Calculations on dissolved W in TiN (Fm-3m) (rich limits set by the pure elements or spontaneous vacancies, ignoring other compounds) with DFT-r2SCAN (remark: this method missed its lab check) yield an equilibrium activation energy of diffusion by Ti vacancies, from its most stable site (Ti-rich) of 6.37 eV and an equilibrium activation energy of diffusion by Ti vacancies, from its most stable site (N-rich) of 4.16 eV.